Simulation summary

We ran DFT-r2SCAN on HfTiMoC3 in P-3m1 and found that its shear modulus is 206 GPa and its Young's modulus is 500 GPa.
We ran r2SCAN+rVV10 on Ba4Al4Si3As in P-6m2, hexagonal and found that its shear modulus is 37 GPa and its Young's modulus is 91 GPa.
When LiSrS in P4/nmm is calculated with DFT-r2SCAN, the shear modulus is 19 GPa and the Young's modulus is 48 GPa.
When LuCu in Pnma, orthorhombic is calculated with r2SCAN+rVV10, the shear modulus is 31 GPa and the Young's modulus is 84 GPa.
When sodium niobium oxide (NaNbO3) in Pc, monoclinic is calculated with DFT-r2SCAN, the shear modulus is 50 GPa and the Young's modulus is 131 GPa.
When Mg12GaP3N4 in P4/mmm, tetragonal is calculated with DFT-r2SCAN, the shear modulus is 70 GPa and the Young's modulus is 168 GPa.
We ran DFT-r2SCAN on SmNiB4 in Cmmm, orthorhombic and found that its shear modulus is 144 GPa and its Young's modulus is 347 GPa.
We ran r2SCAN+rVV10 on K4Te3S3 in P1, triclinic and found that its shear modulus is 11 GPa and its Young's modulus is 29 GPa.